At the DFT-LDA level, perovskite SrHfO3 with 1 Zn for Hf and 1 O vacancy in 8 formula units (lowest arrangement found, stress-free, space group P1, pseudocubic axes a ≤ b ≤ c) (remark: the same calculation in PBEsol on the r2SCAN+rVV10 structure missed its lab check) shows a clamped-ion permittivity ε$_∞$,a of 4.39, an ε$_∞$ along b of 4.42 and an optical dielectric constant along the c axis of 4.43. According to r2SCAN on r2SCAN+rVV10 geometries, a surface Cu atom (bonded to 9 Cu, and to N of the adsorbate; 0.2 Å above the adsorbate-free surface's top heavy atom; one of 2 alike) beside intact adsorbed Sn(NMe2)4 on pristine Cu(111) (areal coverage of 0.67 per square nanometer) (remark: partly dissociated, with a bond stretched by over 18%; at best metastable, as a reacted form is lower) has a Bader atomic charge q(Cu) in the electronic ground state of 0.20 e and a final-state partial charge on Cu from Bader analysis, including the charge of the core hole of 0.69 e.